orthorhombic Ta3W3Re2C5N3(001) surface [Pmm2, no. 25] by r2SCAN meta-GGA → E_surf 2.25 J/m^2
monoclinic VO2F·H2O [Pc, no. 7] by r2SCAN+rVV10 → shear modulus G 25 GPa, modulus of elasticity in tension 63 GPa
Cd3(BO3)2 [Pnnm] by r2SCAN meta-GGA → volumetric mass density 5.82 g/cm^3, energy relative to competing phases -10 meV atom⁻¹, atomization energy per atom 4.86 eV atom⁻¹
monoclinic ScSbF8 [C2/m, no. 12] by r2SCAN meta-GGA → ε_elec from r2SCAN 1.93